formula  symmetry  case  functional  largest shift of a host atom [Å]
MoSi2-type Hf$_{2}$Cu  I4/mmm, tetragonal  $\mathrm{O_{i}}^{0}$, 27-atom cell  LDA  0.320
ordered Hf$_{0.5}$Zr$_{0.25}$Ti$_{0.25}$O$_{2}$  I$\bar{4}$2m, tetragonal  $\mathrm{V_{O}}^{0}$ (4-fold site), 24-atom cell  GGA-PBEsol  0.230
cubic double perovskite Ba$_{2}$MgWO$_{6}$  -  $\mathrm{Mg_{i}}^{0}$, 30-atom cell  GGA-PBEsol  0.550
ZrTe$_{2}$  P$\bar{3}$m1, trigonal  $\mathrm{Cu_{i}}^{0}$, 27-atom cell  PBE+D3(BJ)  0.087
CaCl$_{2}$  Fm$\bar{3}$m, cubic  $\mathrm{O_{i}}^{0}$, 24-atom cell  r²SCAN  0.693
AlN  F-43m  neutral H interstitial, 54-atom cell  r²SCAN  0.144
Al3NP2  C222  neutral Cu interstitial, 24-atom cell  GGA-PBEsol  0.090
MgRuSn4  I4/mcm  neutral Mg interstitial, 24-atom cell  GGA-PBE  0.239